Calculated properties

With r2SCAN meta-GGA, we obtain for GeTe (P6_3mc) an energy relative to the rocksalt structure of 128.0 meV/atom.
Calculations on alpha-CsCl with GGA-PBEsol yield an energy relative to the rocksalt structure of 12.32 meV/atom.